Computed values

We ran HSE on Mg3ZrCu4 (10-10) (R-3m) (film 3.8 angstroms in thickness) and found that its work function is 3.37 eV.
We ran HSE on MgRh2Zn2 (100) (P4/mbm) (film 6.9 angstroms in thickness) and found that its work function is 4.20 eV.
When Ru3CuAl8 (010) (Immm) (film 4.2 angstroms in thickness) is calculated with GGA-PBEsol, the work function is 3.80 eV.
We ran BEEF-vdW on the (100) surface of Pd4CuSn (C2/m) (9.0 Å film) and found that its work function is 5.00 eV.